Relaxed structures from a DFT study of these cases:
- tetrakis(dimethylamido)hafnium adsorbed on a full inhibitor layer of (dimethylamino)dimethyl(3,3,3-trifluoropropyl)silane (bound by SiMe2(C2H4CF3)(NMe2) → SiC6H13NF3* + CH3*; 1.3 per nm²) on bare W(110)
- the reaction Hf(NMe2)4 → C8H23HfN4* + H* (by C-H scission; Hf(NMe2)4 = tetrakis(dimethylamido)hafnium) at a full inhibitor layer of (dimethylamino)dimethyl(3,3,3-trifluoropropyl)silane (bound by SiMe2(C2H4CF3)(NMe2) → SiC6H13NF3* + CH3*; 1.3 per nm²) on bare W(110)
- the reaction Hf(NMe2)4 → Hf(NMe2)3* + NMe2* (Hf(NMe2)4 = tetrakis(dimethylamido)hafnium) at a full inhibitor layer of (dimethylamino)dimethyl(3,3,3-trifluoropropyl)silane (bound by SiMe2(C2H4CF3)(NMe2) → SiC6H13NF3* + CH3*; 1.3 per nm²) on bare W(110)
- the reaction [C6H13F3NSi]* + Hf(NMe2)4 → NMe2* + [C6H13F3NSi]Hf(NMe2)3* (Hf(NMe2)4 = tetrakis(dimethylamido)hafnium) at a full inhibitor layer of (dimethylamino)dimethyl(3,3,3-trifluoropropyl)silane (bound by SiMe2(C2H4CF3)(NMe2) → SiC6H13NF3* + CH3*; 1.3 per nm²) on bare W(110)
- tetrakis(dimethylamido)hafnium adsorbed on a full inhibitor layer of (dimethylamino)dimethyl(3,3,3-trifluoropropyl)silane (bound by SiMe2(C2H4CF3)(NMe2) → SiC6H13NF3* + CH3*; 1.3 per nm²), less one molecule per cell, on bare W(110)
- the reaction Hf(NMe2)4 → C8H23HfN4* + H* (by C-H scission; Hf(NMe2)4 = tetrakis(dimethylamido)hafnium) at a full inhibitor layer of (dimethylamino)dimethyl(3,3,3-trifluoropropyl)silane (bound by SiMe2(C2H4CF3)(NMe2) → SiC6H13NF3* + CH3*; 1.3 per nm²), less one molecule per cell, on bare W(110)

They can include metastable forms and reference structures, such as a clean host or a free molecule. Learned potentials proposed many of the starting structures, and made any amorphous part.

A slab (C22F6H56HfN6Si2W84), relaxed in r2SCAN+rVV10 with the first 42 atoms held:
177
Lattice="12.9382 0 0 -5.9863 11.47 0 0 0 30" pbc="T T F"
W 3.862 0.273 6
W 11.586 0.819 6
W 6.373 1.365 6
W 1.159 1.912 6
W 8.883 2.458 6
W 3.669 3.004 6
W -1.545 3.55 6
W 6.179 4.096 6
W 0.965 4.643 6
W 8.69 5.189 6
W 3.476 5.735 6
W -1.738 6.281 6
W 5.986 6.827 6
W 0.772 7.374 6
W 8.497 7.92 6
W 3.283 8.466 6
W -1.931 9.012 6
W 5.793 9.558 6
W 0.579 10.104 6
W -4.635 10.651 6
W 3.09 11.197 6
W 0 0 8.235
W 7.724 0.546 8.235
W 2.51 1.092 8.235
W 10.235 1.639 8.235
W 5.021 2.185 8.235
W -0.193 2.731 8.235
W 7.531 3.277 8.235
W 2.317 3.823 8.235
W 10.042 4.37 8.235
W 4.828 4.916 8.235
W -0.386 5.462 8.235
W 7.338 6.008 8.235
W 2.124 6.554 8.235
W -3.09 7.101 8.235
W 4.635 7.647 8.235
W -0.579 8.193 8.235
W 7.145 8.739 8.235
W 1.931 9.285 8.235
W -3.283 9.832 8.235
W 4.441 10.378 8.235
W -0.772 10.924 8.235
W 8.888 2.452 10.443
W 3.873 0.273 10.452
W 11.589 0.802 10.482
W 6.38 1.382 10.468
W 1.161 1.917 10.461
W 3.671 3.008 10.469
W -1.56 3.529 10.494
W 6.171 4.102 10.472
W 0.97 4.648 10.476
W 8.684 5.176 10.472
W 3.473 5.744 10.474
W -1.733 6.293 10.477
W 5.988 6.827 10.47
W 0.763 7.363 10.489
W 8.503 7.917 10.462
W 3.283 8.474 10.479
W -1.934 9.01 10.467
W 5.788 9.552 10.473
W 0.577 10.091 10.467
W -4.629 10.647 10.479
W 3.107 11.222 10.492
W 0.041 0 12.61
W 7.677 0.563 12.593
W 2.51 1.119 12.645
W 5.007 2.185 12.638
W -0.145 2.75 12.646
W 2.324 3.863 12.596
W 10.032 4.377 12.613
W 7.342 5.963 12.616
W -3.095 7.072 12.616
W 4.652 7.672 12.609
W 1.918 9.33 12.583
W -3.276 9.84 12.623
W -0.81 10.928 12.583
W 7.494 3.288 12.714
W 4.839 4.933 12.684
W -0.38 5.452 12.694
W 2.139 6.581 12.727
W 7.134 8.77 12.682
W -0.587 8.221 12.774
W 4.434 10.437 12.789
W 10.206 1.643 12.899
H -4.112 8.514 13.718
C 0.817 1.225 14.349
C 5.475 8.635 14.469
H 3.013 7.052 14.625
H 1.882 1.314 14.711
H 0.34 2.173 14.714
H 4.162 5.156 14.661
C 10.519 0.157 14.817
N 10.401 1.594 14.815
H 6.569 8.712 14.75
H 4.771 1.194 14.906
Si 0.375 6.582 14.861
H 0.397 0.41 14.964
Si 6.432 3.735 14.993
H 5.128 7.707 14.96
N -0.441 8.234 15.05
H 5.01 9.459 15.013
H 7.055 0.652 15.093
H 8.597 6.136 15.246
H 1.28 9.476 15.176
H 3.683 11.162 15.346
H 5.466 11.332 15.314
C 4.825 4.695 15.437
C 2.195 6.888 15.377
H -2.326 7.336 15.374
H -2.302 9.098 15.536
H -0.252 10.251 15.559
H 6.946 6.568 15.665
C -1.74 8.182 15.741
C 0.315 9.322 15.67
H 10.698 3.376 15.828
H 8.174 1.737 15.935
H 4.121 4.035 15.947
C 7.221 1.225 16.024
C 4.855 1.487 15.974
C 10.668 2.301 16.026
H 0.173 3.603 16.005
C 7.837 6.047 16.034
H 2.545 6.051 15.981
H 2.25 7.798 15.978
H 5.062 5.525 16.111
H 3.989 2.107 16.212
N 6.123 2.194 16.229
C 7.548 4.588 16.334
H 11.632 1.982 16.446
H -1.277 5.503 16.427
H 8.48 4.044 16.502
C -0.199 5.677 16.455
H 4.787 0.562 16.555
H 1.605 4.439 16.563
C 0.522 4.362 16.704
H 0.475 9.125 16.741
H 7.272 0.488 16.839
H 9.914 2.101 16.801
H -1.601 8.073 16.824
F 8.506 8.136 16.92
C 8.312 6.833 17.218
H 6.959 4.575 17.267
H -0.003 6.37 17.285
F 9.479 6.368 17.722
H 3.556 3.344 18.124
C 0.326 3.831 18.092
H 3.628 5.111 18.225
F 7.425 6.811 18.246
F 0.967 2.647 18.27
F -0.97 3.614 18.4
H -1.15 10.444 18.4
H 0.549 10.925 18.424
Hf 6.206 2.508 18.457
H 9.723 3.704 18.795
C 3.833 4.183 18.777
H 9.841 1.207 18.96
F 0.802 4.671 19.039
C -0.392 11 18.974
N 8.097 2.386 19.123
H 8.196 4.497 19.149
N 5.198 0.91 19.179
N 5.22 4.095 19.194
H 8.351 0.304 19.286
H 3.128 0.494 19.345
C 8.809 3.627 19.392
C 8.885 1.232 19.501
H 3.153 4.148 19.637
H 5.41 6.146 19.665
C 3.946 0.957 19.916
H -0.255 10.478 19.931
H 3.662 1.982 20.146
C 5.554 5.158 20.12
H 6.591 5.085 20.445
H 9.088 3.702 20.452
H 9.117 1.24 20.575
H 4.032 0.412 20.865
H 4.915 5.106 21.012

A slab (C15F3H40HfN5SiW84), relaxed in r2SCAN+rVV10 with the first 42 atoms held:
149
Lattice="12.9382 0 0 -5.9863 11.47 0 0 0 27.5" pbc="T T F"
W 3.862 0.273 6
W 11.586 0.819 6
W 6.373 1.365 6
W 1.159 1.912 6
W 8.883 2.458 6
W 3.669 3.004 6
W -1.545 3.55 6
W 6.179 4.096 6
W 0.965 4.643 6
W 8.69 5.189 6
W 3.476 5.735 6
W -1.738 6.281 6
W 5.986 6.827 6
W 0.772 7.374 6
W 8.497 7.92 6
W 3.283 8.466 6
W -1.931 9.012 6
W 5.793 9.558 6
W 0.579 10.104 6
W -4.635 10.651 6
W 3.09 11.197 6
W 0 0 8.235
W 7.724 0.546 8.235
W 2.51 1.092 8.235
W 10.235 1.639 8.235
W 5.021 2.185 8.235
W -0.193 2.731 8.235
W 7.531 3.277 8.235
W 2.317 3.823 8.235
W 10.042 4.37 8.235
W 4.828 4.916 8.235
W -0.386 5.462 8.235
W 7.338 6.008 8.235
W 2.124 6.554 8.235
W -3.09 7.101 8.235
W 4.635 7.647 8.235
W -0.579 8.193 8.235
W 7.145 8.739 8.235
W 1.931 9.285 8.235
W -3.283 9.832 8.235
W 4.441 10.378 8.235
W -0.772 10.924 8.235
W 3.868 0.27 10.458
W 11.592 0.827 10.474
W 6.378 1.376 10.47
W 1.158 1.91 10.469
W 8.897 2.475 10.488
W 3.667 2.999 10.461
W -1.55 3.555 10.47
W 6.187 4.114 10.481
W 0.963 4.651 10.472
W 8.679 5.168 10.493
W 3.475 5.744 10.466
W -1.743 6.276 10.505
W 5.993 6.822 10.467
W 0.773 7.382 10.494
W 8.493 7.899 10.476
W 3.292 8.459 10.458
W -1.926 9.001 10.48
W 5.797 9.563 10.46
W 0.561 10.097 10.47
W -4.626 10.652 10.468
W 3.086 11.196 10.459
W 7.736 0.507 12.602
W 10.248 1.609 12.595
W 4.965 2.182 12.613
W -0.136 2.731 12.642
W 2.335 3.865 12.592
W 4.807 4.939 12.593
W -0.363 5.447 12.617
W -3.089 7.08 12.617
W 4.638 7.674 12.593
W 7.152 8.777 12.604
W 1.973 9.275 12.638
W -3.298 9.818 12.603
W 4.456 10.383 12.621
W -0.785 10.913 12.606
W 12.935 -0.001 12.662
W 2.492 1.097 12.653
W 7.496 3.277 12.742
W 2.131 6.572 12.706
W 10.063 4.325 12.818
W 7.3 6.023 12.796
W -0.605 8.178 12.807
C 0.796 1.246 14.374
H 1.875 1.274 14.715
H 0.41 2.246 14.709
H -0.088 10.755 14.655
H 7.36 0.634 14.812
H 5.146 1.797 14.755
H 2.302 5.945 14.838
H 0.313 0.501 15.034
N 7.057 2.737 14.983
Si 1.482 8.392 14.951
H 10.576 2.058 15.114
H 5.107 3.567 15.108
N 10.261 4.173 15.08
N 7.206 6.439 15.075
H 7.296 8.566 15.111
N -0.313 8.717 15.224
C 5.644 2.645 15.314
Hf 8.175 4.537 15.309
H -0.957 5.351 15.301
H 5.269 7.259 15.328
H 8.858 7.758 15.274
H -1.713 10.3 15.326
C 7.694 1.505 15.432
H 8.774 1.552 15.376
H 5.315 5.498 15.356
C -0.635 10.136 15.399
H -2.464 6.231 15.462
H 0.764 6.083 15.608
C 1.731 6.578 15.562
C 7.806 7.685 15.555
C 10.805 2.956 15.697
C -1.979 5.285 15.708
C 5.862 6.392 15.666
H -1.043 3.028 15.752
H 2.375 10.482 16.014
H 3.433 9.12 16.301
C 2.383 9.424 16.272
H 5.475 2.375 16.366
F 3.063 4.152 16.435
C -0.924 8.068 16.393
H -2.013 8.165 16.351
H -0.284 10.513 16.373
H 7.398 1.239 16.456
H -0.66 7.022 16.457
H 7.698 7.781 16.644
H 10.415 2.831 16.718
H -1.913 5.159 16.798
H 5.923 6.405 16.765
C 2.446 6.4 16.9
H 3.483 6.739 16.861
C 2.463 4.961 17.337
H -0.582 8.561 17.314
H 1.96 9.305 17.277
N 7.991 4.397 17.382
F 1.215 4.471 17.52
H 9.065 6.224 17.456
H 1.953 6.96 17.699
H 6.901 2.652 17.815
C 8.58 5.5 18.119
C 7.37 3.493 18.322
F 3.122 4.795 18.504
H 7.825 6.053 18.701
H 9.347 5.155 18.831
H 6.591 3.997 18.916
H 8.101 3.084 19.038

A slab (C15F3H40HfN5SiW84), relaxed in r2SCAN+rVV10 with the first 42 atoms held:
149
Lattice="12.9382 0 0 -5.9863 11.47 0 0 0 27.5" pbc="T T F"
W 3.862 0.273 6
W 11.586 0.819 6
W 6.373 1.365 6
W 1.159 1.912 6
W 8.883 2.458 6
W 3.669 3.004 6
W -1.545 3.55 6
W 6.179 4.096 6
W 0.965 4.643 6
W 8.69 5.189 6
W 3.476 5.735 6
W -1.738 6.281 6
W 5.986 6.827 6
W 0.772 7.374 6
W 8.497 7.92 6
W 3.283 8.466 6
W -1.931 9.012 6
W 5.793 9.558 6
W 0.579 10.104 6
W -4.635 10.651 6
W 3.09 11.197 6
W 0 0 8.235
W 7.724 0.546 8.235
W 2.51 1.092 8.235
W 10.235 1.639 8.235
W 5.021 2.185 8.235
W -0.193 2.731 8.235
W 7.531 3.277 8.235
W 2.317 3.823 8.235
W 10.042 4.37 8.235
W 4.828 4.916 8.235
W -0.386 5.462 8.235
W 7.338 6.008 8.235
W 2.124 6.554 8.235
W -3.09 7.101 8.235
W 4.635 7.647 8.235
W -0.579 8.193 8.235
W 7.145 8.739 8.235
W 1.931 9.285 8.235
W -3.283 9.832 8.235
W 4.441 10.378 8.235
W -0.772 10.924 8.235
W 3.868 0.27 10.458
W 11.592 0.827 10.473
W 6.378 1.375 10.47
W 1.158 1.909 10.469
W 8.897 2.475 10.488
W 3.667 2.998 10.462
W -1.551 3.556 10.471
W 6.187 4.114 10.48
W 0.962 4.649 10.471
W 8.679 5.169 10.493
W 3.474 5.743 10.464
W -1.743 6.276 10.506
W 5.993 6.823 10.466
W 0.773 7.381 10.494
W 8.493 7.899 10.477
W 3.293 8.461 10.455
W -1.925 9.001 10.48
W 5.798 9.564 10.46
W 0.561 10.097 10.47
W -4.626 10.652 10.468
W 3.086 11.196 10.46
W 7.735 0.506 12.603
W 10.248 1.609 12.596
W 4.965 2.182 12.615
W -0.138 2.731 12.642
W 2.334 3.866 12.594
W 4.806 4.939 12.59
W -0.359 5.448 12.62
W -3.088 7.081 12.619
W 4.638 7.674 12.589
W 7.153 8.778 12.606
W 1.972 9.271 12.641
W -3.296 9.819 12.605
W 4.456 10.383 12.621
W -0.785 10.913 12.606
W 12.934 -0.001 12.661
W 2.491 1.097 12.653
W 7.495 3.279 12.741
W 2.13 6.568 12.689
W 10.064 4.327 12.82
W 7.298 6.023 12.795
W -0.601 8.178 12.813
C 0.794 1.248 14.374
H 1.876 1.281 14.709
H 5.141 1.798 14.747
H 0.411 2.251 14.706
H -0.1 10.764 14.667
H 7.358 0.641 14.807
H 0.316 0.509 15.043
N 7.05 2.742 14.979
H 2.449 6.049 14.959
Si 1.492 8.409 14.972
H 10.569 2.064 15.117
H 5.097 3.567 15.108
N 10.258 4.181 15.083
N 7.191 6.442 15.075
H 7.274 8.57 15.093
N -0.305 8.724 15.233
C 5.637 2.646 15.308
Hf 8.169 4.543 15.309
H -0.952 5.347 15.313
H 5.247 7.25 15.327
H 8.837 7.767 15.277
H -1.719 10.293 15.336
C 7.688 1.512 15.428
H 8.769 1.562 15.377
H 5.305 5.49 15.356
C -0.64 10.139 15.41
H -2.455 6.239 15.459
C 7.783 7.693 15.548
H 0.826 6.059 15.556
C 1.76 6.613 15.625
C 10.798 2.962 15.7
C -1.978 5.29 15.711
C 5.845 6.387 15.664
H -1.049 3.032 15.756
H 2.38 10.523 16.004
H 3.452 9.171 16.279
C 2.399 9.468 16.268
H 5.469 2.369 16.358
H -2 8.15 16.356
C -0.91 8.063 16.398
H -0.294 10.518 16.385
H 7.39 1.244 16.451
H -0.635 7.019 16.453
H 7.664 7.801 16.635
H 10.409 2.838 16.721
F 3.213 4.3 16.658
H -1.922 5.167 16.802
H 5.904 6.401 16.763
C 2.325 6.471 17.038
H 3.328 6.893 17.128
H -0.574 8.553 17.323
H 1.996 9.349 17.281
N 7.97 4.394 17.377
H 9.041 6.224 17.431
F 1.202 4.425 17.459
C 2.411 5.031 17.465
H 6.893 2.646 17.824
H 1.695 6.975 17.777
C 8.552 5.51 18.102
C 7.338 3.504 18.323
F 2.902 4.905 18.716
H 7.791 6.071 18.669
H 9.314 5.178 18.825
H 6.538 4.011 18.885
H 8.057 3.122 19.065

A slab (C15F3H40HfN5SiW84), relaxed in r2SCAN+rVV10 with the first 42 atoms held:
149
Lattice="12.9382 0 0 -5.9863 11.47 0 0 0 27.5" pbc="T T F"
W 3.862 0.273 6
W 11.586 0.819 6
W 6.373 1.365 6
W 1.159 1.912 6
W 8.883 2.458 6
W 3.669 3.004 6
W -1.545 3.55 6
W 6.179 4.096 6
W 0.965 4.643 6
W 8.69 5.189 6
W 3.476 5.735 6
W -1.738 6.281 6
W 5.986 6.827 6
W 0.772 7.374 6
W 8.497 7.92 6
W 3.283 8.466 6
W -1.931 9.012 6
W 5.793 9.558 6
W 0.579 10.104 6
W -4.635 10.651 6
W 3.09 11.197 6
W 0 0 8.235
W 7.724 0.546 8.235
W 2.51 1.092 8.235
W 10.235 1.639 8.235
W 5.021 2.185 8.235
W -0.193 2.731 8.235
W 7.531 3.277 8.235
W 2.317 3.823 8.235
W 10.042 4.37 8.235
W 4.828 4.916 8.235
W -0.386 5.462 8.235
W 7.338 6.008 8.235
W 2.124 6.554 8.235
W -3.09 7.101 8.235
W 4.635 7.647 8.235
W -0.579 8.193 8.235
W 7.145 8.739 8.235
W 1.931 9.285 8.235
W -3.283 9.832 8.235
W 4.441 10.378 8.235
W -0.772 10.924 8.235
W 3.868 0.269 10.459
W 11.589 0.824 10.477
W 6.383 1.367 10.458
W 1.154 1.908 10.465
W 8.902 2.478 10.481
W 3.669 3.008 10.466
W -1.551 3.554 10.472
W 6.183 4.111 10.491
W 0.96 4.652 10.469
W 8.68 5.18 10.483
W 3.476 5.748 10.466
W -1.74 6.275 10.506
W 5.982 6.815 10.475
W 0.772 7.383 10.494
W 8.497 7.906 10.469
W 3.289 8.457 10.46
W -1.926 9.003 10.477
W 5.796 9.564 10.461
W 0.558 10.093 10.468
W -4.629 10.656 10.47
W 3.085 11.198 10.462
W 7.728 0.523 12.59
W 10.231 1.602 12.612
W 4.948 2.217 12.649
W -0.135 2.717 12.638
W 2.321 3.868 12.573
W -0.363 5.442 12.624
W -3.074 7.083 12.616
W 4.647 7.657 12.595
W 7.145 8.784 12.593
W 1.967 9.28 12.631
W -3.309 9.808 12.602
W 4.449 10.384 12.63
W -0.783 10.921 12.618
W 2.483 1.102 12.676
W 7.53 3.29 12.685
W 4.844 4.898 12.682
W 2.14 6.567 12.704
W 6.945 11.46 12.672
W 10.057 4.34 12.805
W 7.323 6.068 12.772
W -0.602 8.176 12.807
H 4.152 0.855 13.736
C 0.756 1.253 14.39
C 5.367 3.301 14.548
H 1.826 1.297 14.742
H 0.358 2.257 14.713
H 5.121 4.402 14.711
H -0.14 10.714 14.712
H 2.337 5.946 14.82
N 6.788 3.069 14.854
Si 1.469 8.385 14.936
H 0.271 0.507 15.047
H 6.919 0.951 14.988
H 9.756 1.919 14.974
N 7.399 6.628 15.024
N 10.173 4.009 15.077
H -3.552 7.347 15.149
N -0.329 8.66 15.224
H 4.722 2.827 15.298
H -0.762 4.626 15.31
Hf 8.13 4.633 15.269
H 11.431 2.338 15.408
H 5.363 6.199 15.44
H 5.762 7.915 15.43
H 8.166 8.592 15.361
C -0.673 10.068 15.439
H -1.754 10.216 15.368
C 10.386 2.63 15.535
H -1.981 5.886 15.538
C 1.752 6.575 15.538
C 6.997 1.848 15.629
H 0.791 6.067 15.588
C 8.398 7.539 15.588
C -1.76 4.841 15.729
C 6.134 6.918 15.716
H 2.268 10.517 15.967
H 7.98 1.846 16.097
C 2.338 9.463 16.241
H 3.402 9.214 16.261
H 6.244 1.758 16.421
H -0.636 6.919 16.405
C -0.904 7.966 16.386
H -1.992 8.056 16.384
H -0.33 10.423 16.423
F 2.999 4.138 16.477
H 10.13 2.523 16.602
H 8.455 7.422 16.682
H -1.714 4.65 16.811
H 3.524 6.728 16.808
H 6.281 6.889 16.805
C 2.477 6.422 16.874
H 5.762 3.907 17.214
N 7.761 4.569 17.317
H -0.536 8.426 17.314
H 1.931 9.334 17.251
C 2.451 5 17.363
F 1.189 4.567 17.589
H 2.013 7.025 17.659
H 9.605 5.446 17.852
C 6.517 4.185 17.952
C 8.69 5.062 18.312
F 3.126 4.849 18.521
H 6.648 3.333 18.638
H 6.098 5.01 18.551
H 8.255 5.885 18.904
H 8.987 4.279 19.028
